## FeLi₂O₄ [Cmcm]
PET-OMat-S (machine-learned potential) results
remark: not the ground state
bulk modulus: 51 GPa

## Al₃As₂CuS₂ [P4̄m2]
PBEsol results
bulk modulus: 80 GPa

## B2 LaMg
PBEsol results
bulk modulus: 37 GPa

## O₆PbSrTe [P312], using the SrSnTeO₆ cell parameters
r²SCAN results
bulk modulus: 114 GPa

## ordered Sc₁.₅In₀.₅N [P6₃/mmc]
PET-OMat-S (machine-learned potential) results
bulk modulus: 108 GPa

## CNb [Immm], using the NbB cell parameters
r²SCAN results
bulk modulus: 286 GPa
expt.: unstrained CNb (Fm-3m): bulk modulus 300 GPa (ultrasonic)

## Ir₂Ta₃V [Fmm2]
PET-OMat-S (machine-learned potential) results
bulk modulus: 224 GPa

## LuNaTe₂ [R3̄m]
r²SCAN results
bulk modulus: 34 GPa

## TeAsI [P3m1]
PBEsol+D3(BJ) results
bulk modulus: 38 GPa

## ordered NiBr₀.₅Cl₁.₅ [P1̄], P1̄ ordered phase, 50% dissimilar pairs
rVV10 results
remark: doubtful: it relaxed to a cell whose proportions differ from the given one's by over 8%
bulk modulus: 26 GPa

## Cu2CdZrTe4 [Aem2]
PET-MAD-S 1.6 (machine-learned potential) results
remark: doubtful: the cell is unstable against strain in DFT
bulk modulus: 47 GPa

## Sr2In6Cd [P-3m1]
MACE-MPA-0 (machine-learned potential) results
bulk modulus: 32 GPa

## PdPt₃Sc₄ [R3̄m]
MACE-MPA-0 (machine-learned potential) results
bulk modulus: 126 GPa

## Cs₄CuKO₂Se [P4/mmm]
SevenNet-l3i5 (machine-learned potential) results
bulk modulus: 20 GPa

## CrIr₂Ni₉ [P4/mmm]
SevenNet-l3i5 (machine-learned potential) results
bulk modulus: 232 GPa

## As₃KMg₄ [P4/mmm]
PET-OMat-S (machine-learned potential) results
bulk modulus: 26 GPa

## F₁₀K₄TiV [C2/m]
MACE-MPA-0 (machine-learned potential) results
bulk modulus: 33 GPa

## Co₂Si₃W [P4̄m2]
PBEsol results
bulk modulus: 216 GPa

## AlCFe₂Pd [P4/mmm]
r²SCAN results
remark: doubtful
bulk modulus: 170 GPa

## GaNiPdTi [F4̄3m]
PBEsol results
bulk modulus: 180 GPa

## Al₅Cu₆W [Cmmm]
PET-MAD-S 1.6 (machine-learned potential) results
bulk modulus: 131 GPa

## Co₂In [P6₃/mmc]
PET-OMat-S (machine-learned potential) results
bulk modulus: 132 GPa

## CoIrMoRh [Pmmm]
PBEsol results
bulk modulus: 318 GPa

## BaCdLaSrTe₄ [P2/m]
r²SCAN results
bulk modulus: 34 GPa